First-principles data

formula, symmetry, method, mean bond length between the In site and its 4 nearest neighbours [angstrom]
In5P3As2, C2, r2SCAN, 2.592
CrInTe4, P2/m, PBEsol, 2.970
MgAgInTe3, Cm, HSE06, 2.817
AgCd2InSe4, Cm, r2SCAN, 2.633
CuZnInSe3, Cm, r2SCAN, 2.618
ZnIn2SnN4, Pm, r2SCAN, 2.147
In2SeS, P2_1/m, r2SCAN+D3(BJ), 2.635